Simulation summary

crystal; space group; case; method; remark; result
hexagonal antiperovskite Ba3SbN; P63/mmc; conduction electrons; HSE06+SOC; -; "300 K Seebeck coefficient when doped to 1e+18 carriers per cubic centimeter -433 μV K⁻¹; 300 K Seebeck coefficient when doped to 1e+19 carriers per cubic centimeter -246 μV K⁻¹; 300 K Seebeck coefficient when doped to 1e+20 carriers per cubic centimeter -97 μV K⁻¹; 300 K Seebeck coefficient when doped to 1e+21 carriers per cubic centimeter -45 μV K⁻¹"
rhombohedral ZnSnAsP; R3m; conduction electrons; r²SCAN+SOC; The undoped crystal's own electrons and holes change the coefficient by 10 μV/K or more up to 10¹⁸ per cm³ at 600 K and up to 10¹⁹ at 900 K, and the second set's often at heavier doping and lower temperature too. Those values hang on the gap, and on giving electrons and holes the same relaxation time. r2SCAN usually makes a gap too narrow. HSE06 gives these bands a gap of 0.57 eV; "300 K Seebeck coefficient when doped to 1e+18 carriers per cubic centimeter -172 μV K⁻¹; 300 K Seebeck coefficient when doped to 1e+19 carriers per cubic centimeter -101 μV K⁻¹; 300 K Seebeck coefficient when doped to 1e+20 carriers per cubic centimeter -82 μV K⁻¹"
zinc-blende AlN; -; positive charge carriers (holes); r²SCAN+SOC; -; "300 K Seebeck coefficient when doped to 1e+18 carriers per cubic centimeter 742 μV K⁻¹; 300 K Seebeck coefficient when doped to 1e+19 carriers per cubic centimeter 543 μV K⁻¹; 300 K Seebeck coefficient when doped to 1e+20 carriers per cubic centimeter 346 μV K⁻¹; 300 K Seebeck coefficient when doped to 1e+21 carriers per cubic centimeter 156 μV K⁻¹"
orthorhombic InP5; Pmc21; positive charge carriers (holes); HSE06+SOC; -; "300 K Seebeck coefficient when doped to 1e+18 carriers per cubic centimeter 518 μV K⁻¹; 300 K Seebeck coefficient when doped to 1e+19 carriers per cubic centimeter 322 μV K⁻¹; 300 K Seebeck coefficient when doped to 1e+20 carriers per cubic centimeter 138 μV K⁻¹; 300 K Seebeck coefficient when doped to 1e+21 carriers per cubic centimeter 62 μV K⁻¹"
orthorhombic YCuSnSeS2; Cmcm; conduction electrons; r²SCAN+SOC; The undoped crystal's own electrons and holes change the coefficient by 10 μV/K or more up to 10¹⁸ per cm³ at 900 K, and the second set's often at heavier doping and lower temperature too. Those values hang on the gap, and on giving electrons and holes the same relaxation time. r2SCAN usually makes a gap too narrow. HSE06 gives these bands a gap of 1.69 eV; "300 K Seebeck coefficient when doped to 1e+18 carriers per cubic centimeter -568 μV K⁻¹; 300 K Seebeck coefficient when doped to 1e+19 carriers per cubic centimeter -370 μV K⁻¹; 300 K Seebeck coefficient when doped to 1e+20 carriers per cubic centimeter -178 μV K⁻¹; 300 K Seebeck coefficient when doped to 1e+21 carriers per cubic centimeter -35 μV K⁻¹"
monoclinic Bi4TeS5; C2/m; conduction electrons; HSE06+SOC; -; "300 K Seebeck coefficient when doped to 1e+18 carriers per cubic centimeter -383 μV K⁻¹; 300 K Seebeck coefficient when doped to 1e+19 carriers per cubic centimeter -206 μV K⁻¹; 300 K Seebeck coefficient when doped to 1e+20 carriers per cubic centimeter -64 μV K⁻¹"
orthorhombic CaMg2ZnF8; Cmmm; conduction electrons; HSE06+SOC; -; "300 K Seebeck coefficient when doped to 1e+18 carriers per cubic centimeter -416 μV K⁻¹; 300 K Seebeck coefficient when doped to 1e+19 carriers per cubic centimeter -224 μV K⁻¹; 300 K Seebeck coefficient when doped to 1e+20 carriers per cubic centimeter -74 μV K⁻¹"
rhombohedral TeSe2; R-3m; conduction electrons; r²SCAN+SOC; The undoped crystal's own electrons and holes change the coefficient by 10 μV/K or more up to 10¹⁸ per cm³ at 300 K, up to 10¹⁹ at 600 K and up to 10¹⁹ at 900 K, and the second set's often at heavier doping and lower temperature too. Those values hang on the gap, and on giving electrons and holes the same relaxation time. r2SCAN usually makes a gap too narrow. HSE06 gives these bands a gap of 0.21 eV; "300 K Seebeck coefficient when doped to 1e+18 carriers per cubic centimeter -136 μV K⁻¹; 300 K Seebeck coefficient when doped to 1e+19 carriers per cubic centimeter -70 μV K⁻¹; 300 K Seebeck coefficient when doped to 1e+20 carriers per cubic centimeter -30 μV K⁻¹"
monoclinic YWN3; C2/c; conduction electrons; r²SCAN+SOC; -; "300 K Seebeck coefficient when doped to 1e+18 carriers per cubic centimeter -677 μV K⁻¹; 300 K Seebeck coefficient when doped to 1e+19 carriers per cubic centimeter -479 μV K⁻¹; 300 K Seebeck coefficient when doped to 1e+20 carriers per cubic centimeter -284 μV K⁻¹; 300 K Seebeck coefficient when doped to 1e+21 carriers per cubic centimeter -103 μV K⁻¹"
cubic YbPo; Fm-3m; conduction electrons; r²SCAN+SOC; The undoped crystal's own electrons and holes change the coefficient by 10 μV/K or more up to 10²⁰ per cm³ at 300 K, up to 10²¹ at 600 K and up to 10²¹ at 900 K, and the second set's often at heavier doping and lower temperature too. Those values hang on the overlap, and on giving electrons and holes the same relaxation time. r2SCAN can close a real gap. HSE06 gives these bands a gap of 0.45 eV; "300 K Seebeck coefficient when doped to 1e+18 carriers per cubic centimeter -72 μV K⁻¹; 300 K Seebeck coefficient when doped to 1e+19 carriers per cubic centimeter -72 μV K⁻¹; 300 K Seebeck coefficient when doped to 1e+20 carriers per cubic centimeter -71 μV K⁻¹; 300 K Seebeck coefficient when doped to 1e+21 carriers per cubic centimeter -42 μV K⁻¹"
Tl3NbS4; I-43m; holes; HSE06+SOC; -; "300 K Seebeck coefficient when doped to 1e+18 carriers per cubic centimeter 652 μV K⁻¹; 300 K Seebeck coefficient when doped to 1e+19 carriers per cubic centimeter 454 μV K⁻¹; 300 K Seebeck coefficient when doped to 1e+20 carriers per cubic centimeter 260 μV K⁻¹; 300 K Seebeck coefficient when doped to 1e+21 carriers per cubic centimeter 93 μV K⁻¹"
monoclinic SrPt4As6; C2/c; conduction electrons; HSE06+SOC; -; "300 K Seebeck coefficient when doped to 1e+18 carriers per cubic centimeter -407 μV K⁻¹; 300 K Seebeck coefficient when doped to 1e+19 carriers per cubic centimeter -217 μV K⁻¹; 300 K Seebeck coefficient when doped to 1e+20 carriers per cubic centimeter -73 μV K⁻¹; 300 K Seebeck coefficient when doped to 1e+21 carriers per cubic centimeter -24 μV K⁻¹"
hexagonal CuRhO2; P63/mmc; conduction electrons; r²SCAN+SOC; The undoped crystal's own electrons and holes change the coefficient by 10 μV/K or more up to 10¹⁸ per cm³ at 900 K, and the second set's often at heavier doping and lower temperature too. Those values hang on the gap, and on giving electrons and holes the same relaxation time. r2SCAN usually makes a gap too narrow. HSE06 gives these bands a gap of 2.25 eV; "300 K Seebeck coefficient when doped to 1e+18 carriers per cubic centimeter -585 μV K⁻¹; 300 K Seebeck coefficient when doped to 1e+19 carriers per cubic centimeter -388 μV K⁻¹; 300 K Seebeck coefficient when doped to 1e+20 carriers per cubic centimeter -197 μV K⁻¹; 300 K Seebeck coefficient when doped to 1e+21 carriers per cubic centimeter -65 μV K⁻¹"
kesterite Ag2ZnSiSe4; -; positive charge carriers (holes); r²SCAN+SOC; -; "300 K Seebeck coefficient when doped to 1e+18 carriers per cubic centimeter 643 μV K⁻¹; 300 K Seebeck coefficient when doped to 1e+19 carriers per cubic centimeter 447 μV K⁻¹; 300 K Seebeck coefficient when doped to 1e+20 carriers per cubic centimeter 266 μV K⁻¹; 300 K Seebeck coefficient when doped to 1e+21 carriers per cubic centimeter 113 μV K⁻¹"
BaBi2O6; P-31m; holes; r²SCAN+SOC; -; "300 K Seebeck coefficient when doped to 1e+18 carriers per cubic centimeter 805 μV K⁻¹; 300 K Seebeck coefficient when doped to 1e+19 carriers per cubic centimeter 606 μV K⁻¹; 300 K Seebeck coefficient when doped to 1e+20 carriers per cubic centimeter 408 μV K⁻¹; 300 K Seebeck coefficient when doped to 1e+21 carriers per cubic centimeter 210 μV K⁻¹"
rhombohedral Cs4CdSb2Cl12; R-3m; conduction electrons; HSE06+SOC; -; "300 K Seebeck coefficient when doped to 1e+18 carriers per cubic centimeter -505 μV K⁻¹; 300 K Seebeck coefficient when doped to 1e+19 carriers per cubic centimeter -309 μV K⁻¹; 300 K Seebeck coefficient when doped to 1e+20 carriers per cubic centimeter -132 μV K⁻¹; 300 K Seebeck coefficient when doped to 1e+21 carriers per cubic centimeter -16 μV K⁻¹"
tetragonal MgBeSi2P4; I-4; positive charge carriers (holes); HSE06+SOC; -; "300 K Seebeck coefficient when doped to 1e+18 carriers per cubic centimeter 589 μV K⁻¹; 300 K Seebeck coefficient when doped to 1e+19 carriers per cubic centimeter 393 μV K⁻¹; 300 K Seebeck coefficient when doped to 1e+20 carriers per cubic centimeter 210 μV K⁻¹; 300 K Seebeck coefficient when doped to 1e+21 carriers per cubic centimeter 75 μV K⁻¹"
Cd2Sn2AsP3; C2; holes; r²SCAN+SOC; The undoped crystal's own electrons and holes change the coefficient by 10 μV/K or more up to 10¹⁸ per cm³ at 900 K, and the second set's often at heavier doping and lower temperature too. Those values hang on the gap, and on giving electrons and holes the same relaxation time. r2SCAN usually makes a gap too narrow. HSE06 gives these bands a gap of 0.99 eV; "300 K Seebeck coefficient when doped to 1e+18 carriers per cubic centimeter 422 μV K⁻¹; 300 K Seebeck coefficient when doped to 1e+19 carriers per cubic centimeter 249 μV K⁻¹; 300 K Seebeck coefficient when doped to 1e+20 carriers per cubic centimeter 126 μV K⁻¹; 300 K Seebeck coefficient when doped to 1e+21 carriers per cubic centimeter 48 μV K⁻¹"
half-Heusler TaRhSn; -; conduction electrons; HSE06+SOC; -; "300 K Seebeck coefficient when doped to 1e+18 carriers per cubic centimeter -467 μV K⁻¹; 300 K Seebeck coefficient when doped to 1e+19 carriers per cubic centimeter -272 μV K⁻¹; 300 K Seebeck coefficient when doped to 1e+20 carriers per cubic centimeter -107 μV K⁻¹; 300 K Seebeck coefficient when doped to 1e+21 carriers per cubic centimeter -35 μV K⁻¹"
InAlO3; R-3; holes; HSE06+SOC; -; "300 K Seebeck coefficient when doped to 1e+18 carriers per cubic centimeter 750 μV K⁻¹; 300 K Seebeck coefficient when doped to 1e+19 carriers per cubic centimeter 552 μV K⁻¹; 300 K Seebeck coefficient when doped to 1e+20 carriers per cubic centimeter 354 μV K⁻¹; 300 K Seebeck coefficient when doped to 1e+21 carriers per cubic centimeter 166 μV K⁻¹"
monoclinic Rb2(OH)Br; P21/m; positive charge carriers (holes); r²SCAN+SOC; The holes are so heavy that they may hop rather than move in bands, which the calculation assumes; "300 K Seebeck coefficient when doped to 1e+18 carriers per cubic centimeter 853 μV K⁻¹; 300 K Seebeck coefficient when doped to 1e+19 carriers per cubic centimeter 654 μV K⁻¹; 300 K Seebeck coefficient when doped to 1e+20 carriers per cubic centimeter 456 μV K⁻¹; 300 K Seebeck coefficient when doped to 1e+21 carriers per cubic centimeter 257 μV K⁻¹"
PbAl2S4; Cccm; electrons; HSE06+SOC; -; "300 K Seebeck coefficient when doped to 1e+18 carriers per cubic centimeter -527 μV K⁻¹; 300 K Seebeck coefficient when doped to 1e+19 carriers per cubic centimeter -330 μV K⁻¹; 300 K Seebeck coefficient when doped to 1e+20 carriers per cubic centimeter -144 μV K⁻¹; 300 K Seebeck coefficient when doped to 1e+21 carriers per cubic centimeter -35 μV K⁻¹"
cubic Ni2Sc2O7; Fd-3m; conduction electrons; HSE06+SOC; -; "300 K Seebeck coefficient when doped to 1e+18 carriers per cubic centimeter -540 μV K⁻¹; 300 K Seebeck coefficient when doped to 1e+19 carriers per cubic centimeter -343 μV K⁻¹; 300 K Seebeck coefficient when doped to 1e+20 carriers per cubic centimeter -161 μV K⁻¹; 300 K Seebeck coefficient when doped to 1e+21 carriers per cubic centimeter -48 μV K⁻¹"
triclinic CaP3; P-1; conduction electrons; HSE06+SOC; -; "300 K Seebeck coefficient when doped to 1e+18 carriers per cubic centimeter -279 μV K⁻¹; 300 K Seebeck coefficient when doped to 1e+19 carriers per cubic centimeter -117 μV K⁻¹; 300 K Seebeck coefficient when doped to 1e+20 carriers per cubic centimeter -34 μV K⁻¹"
Rh2O3(II); -; conduction electrons; HSE06+SOC; -; "300 K Seebeck coefficient when doped to 1e+18 carriers per cubic centimeter -651 μV K⁻¹; 300 K Seebeck coefficient when doped to 1e+19 carriers per cubic centimeter -453 μV K⁻¹; 300 K Seebeck coefficient when doped to 1e+20 carriers per cubic centimeter -262 μV K⁻¹; 300 K Seebeck coefficient when doped to 1e+21 carriers per cubic centimeter -104 μV K⁻¹"
BaLaGaS4; P21/m; electrons; HSE06+SOC; -; "300 K Seebeck coefficient when doped to 1e+18 carriers per cubic centimeter -427 μV K⁻¹; 300 K Seebeck coefficient when doped to 1e+19 carriers per cubic centimeter -234 μV K⁻¹; 300 K Seebeck coefficient when doped to 1e+20 carriers per cubic centimeter -84 μV K⁻¹"
Ba4PtTi2O10; Cmce; holes; HSE06+SOC; The holes are so heavy that they may hop rather than move in bands, which the calculation assumes; "300 K Seebeck coefficient when doped to 1e+18 carriers per cubic centimeter 713 μV K⁻¹; 300 K Seebeck coefficient when doped to 1e+19 carriers per cubic centimeter 514 μV K⁻¹; 300 K Seebeck coefficient when doped to 1e+20 carriers per cubic centimeter 317 μV K⁻¹; 300 K Seebeck coefficient when doped to 1e+21 carriers per cubic centimeter 125 μV K⁻¹"
orthorhombic Cd4OS3; Pmn21; conduction electrons; r²SCAN+SOC; -; "300 K Seebeck coefficient when doped to 1e+18 carriers per cubic centimeter -248 μV K⁻¹; 300 K Seebeck coefficient when doped to 1e+19 carriers per cubic centimeter -91 μV K⁻¹; 300 K Seebeck coefficient when doped to 1e+20 carriers per cubic centimeter -25 μV K⁻¹"
orthorhombic PdPS; Pbcn; positive charge carriers (holes); r²SCAN+SOC; The undoped crystal's own electrons and holes change the coefficient by 10 μV/K or more up to 10¹⁹ per cm³ at 900 K, and the second set's often at heavier doping and lower temperature too. Those values, of which some even have their sign reversed, hang on the gap, and on giving electrons and holes the same relaxation time. r2SCAN usually makes a gap too narrow. HSE06 gives these bands a gap of 1.80 eV; "300 K Seebeck coefficient when doped to 1e+18 carriers per cubic centimeter 720 μV K⁻¹; 300 K Seebeck coefficient when doped to 1e+19 carriers per cubic centimeter 522 μV K⁻¹; 300 K Seebeck coefficient when doped to 1e+20 carriers per cubic centimeter 324 μV K⁻¹; 300 K Seebeck coefficient when doped to 1e+21 carriers per cubic centimeter 129 μV K⁻¹"
triclinic As2Te2S; P-1; positive charge carriers (holes); r²SCAN+SOC; The undoped crystal's own electrons and holes change the coefficient by 10 μV/K or more up to 10¹⁹ per cm³ at 600 K and up to 10²⁰ at 900 K, and the second set's often at heavier doping and lower temperature too. Those values, of which some even have their sign reversed, hang on the gap, and on giving electrons and holes the same relaxation time. r2SCAN usually makes a gap too narrow. HSE06 gives these bands a gap of 0.74 eV; "300 K Seebeck coefficient when doped to 1e+18 carriers per cubic centimeter 519 μV K⁻¹; 300 K Seebeck coefficient when doped to 1e+19 carriers per cubic centimeter 322 μV K⁻¹; 300 K Seebeck coefficient when doped to 1e+20 carriers per cubic centimeter 139 μV K⁻¹; 300 K Seebeck coefficient when doped to 1e+21 carriers per cubic centimeter 39 μV K⁻¹"
tetragonal BiCuOTe; P4/nmm; positive charge carriers (holes); HSE06+SOC; -; "300 K Seebeck coefficient when doped to 1e+18 carriers per cubic centimeter 439 μV K⁻¹; 300 K Seebeck coefficient when doped to 1e+19 carriers per cubic centimeter 338 μV K⁻¹; 300 K Seebeck coefficient when doped to 1e+20 carriers per cubic centimeter 179 μV K⁻¹; 300 K Seebeck coefficient when doped to 1e+21 carriers per cubic centimeter 55 μV K⁻¹"
KNaGeO3; Pna21; holes; r²SCAN+SOC; The holes are so heavy that they may hop rather than move in bands, which the calculation assumes; "300 K Seebeck coefficient when doped to 1e+18 carriers per cubic centimeter 774 μV K⁻¹; 300 K Seebeck coefficient when doped to 1e+19 carriers per cubic centimeter 576 μV K⁻¹; 300 K Seebeck coefficient when doped to 1e+20 carriers per cubic centimeter 378 μV K⁻¹; 300 K Seebeck coefficient when doped to 1e+21 carriers per cubic centimeter 179 μV K⁻¹"